DFT results

SiO2 on Si(110), Si atom (bonded to 4 Si at 2.34 to 2.35 Å; 2.6 Å from the defect's centre; 8.7 Å into the Si from the interface) at interstitial H (charge -1; 8.4 Å into the Si from the interface) in a stack; PBEsol ΔSCF on HSE06 geometries (remark: atoms' shifts narrowly missed their lab check; one small model of the interface; the frozen core made Si's shifts 12% too large in test molecules); core-level Si 2p binding-energy shift (relative to the mean line inside the Si without the defect): -0.45 eV; initial-state part of the Si 2p shift (relative to the mean line inside the Si without the defect): -0.42 eV; final-state (screening) part of the Si 2p shift (relative to the mean line inside the Si without the defect): -0.03 eV
monoclinic HfO$_2$(001)/amorphous SiO$_2$ stack, Si atom (bonded to 3 O at 1.62 to 1.65 Å and 1 Si at 2.32 Å; 1.3 Å from the defect's centre; 5.2 Å into the amorphous SiO2 from the interface) at an O vacancy (charge 0; 6.2 Å into the amorphous SiO2 from the interface) in a stack; HSE06 ΔSCF (remark: atoms' shifts narrowly missed their lab check; one small model of the interface; the frozen core made Si's shifts 12% too large in test molecules); core-level Si 2p binding-energy shift (relative to the mean line inside the amorphous SiO2 without the defect): -0.86 eV
4H-silicon carbide, defect pair of oxygen substituting for carbon and sulfur substituting for carbon, 4H polytype, charge 0, on the C site with 4 Si at 1.89 Å and the C site with 4 Si at 1.88 to 1.90 Å, atom: Si with 1 O at 1.67 Å, 2 C at 1.88 to 1.91 Å, 2 Si at 2.32 to 2.62 Å and 1 S at 2.58 Å, 1.7 Å from the defect; PBEsol ΔSCF on r2SCAN geometries (remark: such values missed their lab check; the frozen core may make Si's shifts 10 to 20% too large); core-level Si 2p binding-energy shift (relative to the same site in the perfect crystal): -0.29 eV; core-level Si 2p binding-energy shift (relative to the mean over Si's sites in the perfect crystal): -0.31 eV